DFT results

Q: What does r²SCAN+rVV10 give for C₁₅H₁₂ClN₃O₅ (P2₁)?
A: The electron effective mass along the a axis is 1.6 m_0 and the electron effective mass along the b axis is 5.1 m_0.

Q: What does r²SCAN+rVV10 give for C₆H₇NO₂S (Pc)?
A: The m_e* at 19° from c is 2.9 m_0, the electron effective mass along the b axis is 4.1 m_0 and the effective mass of electrons at an angle of 19° to the normal of the (100) plane is 4.4 m_0.

Task: estimate the DFT (r2SCAN) result for BaTiO₃ (barium titanium oxide) (C2/c).
Answer: m_e* at 6° from the ab-plane normal 9.2 m_0, electron effective mass along the b axis 19 m_0 and effective mass of electrons at an angle of 6° to the crystallographic a axis 28 m_0
Experiment gives BaTiO3 (phase not stated) an electron mass of 10 m_e (smallest effective mass, slightly oxygen-deficient).

Q: What does DFT (r2SCAN) give for Cs3Rb3MgF8 (R-3m)?
A: The conduction-band effective mass parallel to the ab plane is 0.63 m_0 and the m_e*[001] is 0.80 m_0.